Computed values

r2SCAN+rVV10 predicts that the reaction O-H* + O-Sn(NMe2)3* → (O)2Sn(NMe2)2* + HNMe2 (later ligand exchange; following O-H* + Sn(NMe2)4 → O-Sn(NMe2)3* + HNMe2; the grafted Sn is bonded to two O of the surface) on hydroxylated HfO$_{2}$ (monoclinic) ($\bar{1}$11), 2.3 terminal + 2.3 bridging OH/nm^2 (lateral cell area of 1.31 nm²) (remark: other bonds change too) has a zero-point correction to ΔE$_{rxn}$, to the separated products of -0.01 eV.
r2SCAN+rVV10 gives the reaction HCl(g) → Cl* + H* (dissociative adsorption; Cl goes to the In adatom and H to the In rest atom) at an adatom and the nearest rest atom (bare In and bare In) on bare InN(0001)-2×2 surface with In adatoms (lateral cell area of 1.30 nm²) (remark: its electronic state is in doubt; the path was followed in a higher electronic state) a change in zero-point energy from the separated reactants to the product of 0.02 eV.
r2SCAN+rVV10 gives the reaction O-Zr(C5H5)(NMe2)2* + OH → O-Zr(C5H5)(NMe2)(OH)* + NMe2 (ligand's substitution by a radical; following O-H* + ZrCp(NMe2)3 → O-Zr(C5H5)(NMe2)2* + HNMe2; the grafted Zr is bonded to two O of the surface) on hydroxylated monoclinic ZrO2(-111), with 4.5 bridging OH per nm² (1.33 nm² cell) a ZPE correction to the reaction energy, separated reactants → separated products of -0.02 eV.
r2SCAN+rVV10 predicts that the reaction Zn-O + HF → Zn-F + H-O of one molecule with one Zn-O bond in Zn$_{2}$SiO$_{4}$ in non-crystalline form (reaction at one typical 1.95 Å bond, where the attacked Zn has 4 O ligands and the departing O binds 1 Si and 2 Zn at 109° and 135° to that bond) (remark: a learned potential made the glass; other bonds change too; the attacked bond doesn't fully break) has a zero-point energy correction to the reaction energy (relative to the free gas and the empty glass) of 0.11 eV.
r2SCAN+rVV10 predicts that the etch step (*Si)CH3 + *Si-H → *Si-*Si + CH4(g) (CH4 leaving, with a neighbour's H; once the site has reacted with 2 H2) on H-covered 4H-SiC(000$\bar{1}$) with one adatom bound to each topmost C (0.98 nm² slab model) (remark: may include the relief of strain in an etched pit; on the hexagonally stacked one of this polytype's two terraces; other bonds change too) has a ZPVE correction to the reaction energy with the products desorbed and separated of -0.08 eV.
r2SCAN+rVV10 predicts that the etch step (*N)3SiF + HCl(g) → (*N)2SiClF + *NH (HCl breaking the Si-N back bond) on amorphous Si$_{3}$N$_{4}$ surface terminated with 4.3 NH$_{2}$ and 4.3 NH per nm² (reacting Si: initial d(Si-F) = 1.61 Å, d(Si-N) = 1.74, 1.74, 1.75 Å, 1.74 Å bond broken, 1.16 nm² supercell) (remark: its edge-sharing tetrahedra may be unusually reactive; one patch of a glass that a learned potential made; one site of one small amorphous model; the surface is metastable, as it has a lower form) has a ΔZPE_rxn (separated reactants → product) of 0.15 eV.
r2SCAN+rVV10 gives the etch step (*Si)GeF3 + F(g) → *Si• + GeF4(g) (F• breaking the last Ge-Si back bond, from the Ge side; once the site has reacted with 2 F2) on Si$_{0.5}$Ge$_{0.5}$(100)-(2×1) surface, each dimer atom capped by one F (at a site where one Ge atom starts bonded to F at 1.70, F at 1.75, F at 1.75, F at 2.28, Si at 2.37 Å, 1.22 nm² cell) (remark: one random arrangement of the alloy) a ZPE correction to the reaction energy (separated reactants → separated products) of 0.03 eV.
r2SCAN+rVV10 predicts that the etch step *TiCl2 + HF(g) → *TiCl2-F + H (on 1 O), where F is shared with Ti (HF splitting its H-F bond) on chlorinated rutile TiO$_{2}$(110) surface with 2.6 terminal and 2.6 bridging Cl atoms per nm² (Ti–O = 1.83/1.84/1.96/2.01 Å and Ti–Cl = 2.47/2.50 Å for one Ti of the site before the step, 1.15 nm² supercell) (remark: includes the strain of a crowded layer; other bonds change too; sensitive to the slab's thickness; the product isn't quite the equation's) has a ΔE$_{ZPE}$ for the reaction, from isolated reactants to product of 0.14 eV.